| Compound | Space group | Theory | Result |
|---|---|---|---|
| tetragonal Ru2ZrY | No. 123 | r²SCAN | shear modulus 70 GPa; Young's modulus 182 GPa |
| orthorhombic GaHf3N (010) surface | No. 63 | RPBE | adsorption energy of CO by RPBE -2.60 eV |